First-principles data

r²SCAN gives tetragonal HoAg2Si2 (I4/mmm) (remark: 4f moments left out) a magnetization M of 0.0 Bohr magnetons per atom.

HSE06 predicts that triclinic Be2HBO3F2 (P1) has a magnetization M of 0.0 Bohr magnetons per atom.

r²SCAN gives rhombohedral SrNiF6 (R-3m) a magnetization M of 0.0 Bohr magnetons per atom.

r2SCAN+rVV10 predicts that trigonal Si9Sb (P-3m1) has a magnetization M of 0.0 Bohr magnetons per atom.

PBE predicts that Li5ScCu2 (P4/mmm) has a magnetization M of 0.0 Bohr magnetons per atom.

HSE06 gives trigonal VReCl6 (P-31m) a magnetization M of 0.0 Bohr magnetons per atom.

r2SCAN+rVV10 gives KLi(OH)2·H2O (Cc) a magnetization M of 0.0 Bohr magnetons per atom.

r²SCAN predicts that rhombohedral SrHg(CO3)2 (R-3) has a magnetization M of 0.0 Bohr magnetons per atom.

r²SCAN predicts that Li3AlH6 (R-3) has a magnetization M of 0.0 Bohr magnetons per atom.

HSEsol gives orthorhombic Cs2PtAs2 (Cmcm) a magnetization M of 0.0 Bohr magnetons per atom.

PBE gives PrPtIn (Pnma) (remark: 4f moments left out) a magnetization M of 0.0 Bohr magnetons per atom.

r²SCAN predicts that cubic Rb2KInH6 (Fm-3m) has a magnetization M of 0.0 Bohr magnetons per atom.